| Formula | Space group | Case | Functional | Remark | Electron affinity [eV] |
|---|---|---|---|---|---|
| paraguanajuatite (Bi2Se3) | - | 2D form, 2-layer slab | PBE+D3(BJ) | - | 5.06 |
| Sb2 Sn1 Te4 | R-3m | 2D form, 1L | TPSS | - | 4.23 |
| Cd1 S2 Se1 Zn2(1 0 0) surface | I-4m2 | 4.0 Å thick layer | r2SCAN meta-GGA | - | 3.37 |
| Br3 Y1 | C2/m | 2D form, 2-layer slab | HSE06@PBE | - | 2.99 |
| monoclinic CrCl3 | - | 2D form, 2-layer slab | HSE03 | - | 4.60 |
| O1 Zn1 | - | (10-10)-cut slab, t ≈ 11 Å, outermost Zn atoms replaced with Cd | DFT (PBE) | - | 4.63 |
| Cl1 H1 Na2 | - | (11-20)-cut slab, thickness ≈ 7 Å, indexed as {110} in the underlying cubic cell, I substituted for the outermost Cl | DFT-LDA | - | 2.31 |
| LaYGeI2 | R3m | sheet, 1 layer | r2SCAN meta-GGA | doubtful | 4.47 |